Calculated properties

* RhNbCa in P4/nmm, no. 129: r2SCAN+rVV10 resistivity times mean free path along worst axis 28.4 ×10⁻¹⁶ Ω m²
* K2Cu(C2O4)2·4H2O in P2_1/c, no. 14: hybrid DFT (HSE06) theoretical band gap 4.2 eV
* SnHgAg2Te3S in Cm, no. 8: hybrid DFT (HSE06) theoretical band gap 0.6 eV
* La8Cu2Zn in C2/m: DFT (r2SCAN) plasma frequency 2.76 eV, rms Fermi velocity 3.03 ×10⁵ m/s, resistivity times mean free path 20.9 ×10⁻¹⁶ Ω m², lowest plasma frequency 2.59 eV, highest plasma frequency 2.92 eV, resistivity times mean free path along best axis 18.2 ×10⁻¹⁶ Ω m²
* ZrPdSe2 in P2_1/c, no. 14: r2SCAN+rVV10 energy above hull 139 meV/atom, cohesive energy 5.02 eV/atom, density 6.31 g/cm³
* Ni2ZnAsO6 in P1, no. 1: hybrid DFT (HSE06) theoretical band gap 2.1 eV
* V2TiPbO8 in Cc, no. 9: DFT (r2SCAN) field gradient Vzz (Pb) -9.27 ×10²¹ V/m², field gradient's asymmetry (Pb) 0.90, field gradient Vzz (Ti) -2.30 ×10²¹ V/m², field gradient's asymmetry (Ti) 0.58, quadrupole coupling size (Ti) 13.8 MHz, highest NQR line (Ti) 2.85 MHz
* BaCaPdAg in R3m: DFT (r2SCAN) mean Bader basin volume (Ba) 31.5 Å³, mean Bader basin volume (Ca) 16.3 Å³, mean Bader basin volume (Pd) 36.8 Å³, mean Bader basin volume (Ag) 35.6 Å³